According to PBEsol ΔSCF on r2SCAN+rVV10 geometries, a surface Hf atom (bonded to 3 O and 3 F, and to N of the adsorbate; 2.2 Å below the adsorbate-free surface's top heavy atom) beside intact adsorbed aniline on fluorinated monoclinic HfO₂(1̄11) surface (18.3 F/nm²) (surface concentration Γ = 0.76 nm⁻²) (remark: its lab check passed, but had no case like this; the surface is metastable, as it has a lower form; its calibration, in a metal, may not carry over; a bond of the surface opens; less sure, as electrons probably drifted into a level that the hole pulls down; less sure for a transition metal in a compound) has a Hf 4f7/2 core-level binding energy (CLBE, from the surface's pre-adsorption vacuum level, aligned to one measured peak) of 23.89 eV.

At the r2SCAN + Landauer transport level, the bcc-Mo Σ17(530)[001] STGB (solute: Si) (replacing Mo, 1.15 solute atoms per nm²) (remark: this method missed its lab check on pure metals' clean boundaries; the solute changed the boundary's structure; may not be converged) shows a solute-induced increase in specific grain boundary resistance of 0.007 fΩ m², a specific resistance (resistance × area) of 0.868 fΩ m², a mean electron reflectivity of 50.9 % and an areal Landauer conductance of 0.5872 ×10¹⁵ S/m².

At the HSE06 level, Ag on Ga's site in InGaZnO4 (P2/m) (with its cations ordered, net spin 1 μB at charge -1 and 0 μB at charge -2) (remark: such energies were too low in their lab check) shows a vertical optical transition energy for electron ionization at q = -2 of 1.56 eV and an E_em^vert (h⁺ capture, initial q = -2) of 1.46 eV.

At the r2SCAN+rVV10 level, the reaction Ru(CO)3(dmbd·H)* + H2 → RuH(CO)3* + dmbd·H2 on methylated amorphous SiO2 (a model of SiOCH), with 2.8 Si-CH3 and 1.4 OH per nm², carrying the product of O-H* + Ru(dmbd)(CO)3 → O-Ru(CO)3(dmbd·H)* (1.45 nm² periodic slab model) (remark: not checked against measurements; a higher saddle may lie on the way; one patch of a glass that a learned potential made; the slab may have a lower form) shows a ΔE‡ (from the adsorbed state) of 1.05 eV and an E_TS − E(separated reactants) of 0.98 eV.

According to harmonic transition-state theory on r2SCAN+rVV10//rev-vdW-DF2, *RuO(C₆H₆) → *Ru(C₆H₆) + *O over Ru(0001) (remark: the same calculation in rev-vdW-DF2 missed its lab check on barriers) has a log10 k_fwd (s⁻¹) at 200 °C of 9.1, a log10 k_fwd (s⁻¹) at 300 °C of 9.9, a log10 k_fwd (s⁻¹) at 400 °C of 10.5 and a log₁₀(k_−1/s⁻¹), reverse step, per site with θ = 1 for each reacting adsorbate, T = 300 °C of 5.0.

According to HSE06-D3(BJ)//r2SCAN+rVV10 with a ωB97M-V cluster correction, the etch step H2O2(g) → H2O (near the surface, with no covalent bond to it) + O (on the site's own Si and its neighbour Si), with the surface's Si-Si parted (the first reaction of H2O2 near the Si-Si back bond of (*O)(*Si)(*SiH)SiH; O inserted in one of its back bonds) on (2×1)-reconstructed Si(100) carrying one H on every dimer atom (in-plane supercell area: 1.18 nm2) (remark: not checked against measurements) has a pre-reaction adsorption energy, negative for a bound state of -0.33 eV and a reaction energy relative to the separated reactants of -5.93 eV.

According to RPBE//rev-vdW-DF2, the reaction CH3CH2CH2* → CH3CHCH2* + H* on Al/Ni-terminated NiAl(110) has an activation barrier relative to the adsorbed reactant of 0.74 eV.

At the PBEsol on r2SCAN geometries level, the germanium recoil atom in cubic SiGe (F4̄3m, No. 216) (one 24.8 eV recoil event along [0.75 0.4 1] in a 144-atom cell at 0 K, 4-fold coordinated by Si, launched 54° from the vector to a bonded neighbour, initial line of flight passing 1.3 Å from the Ge atom 3.7 Å ahead) (remark: not checked against measurements) shows a trajectory maximum of E_pot − E_pot(perfect crystal) of 15.98 eV.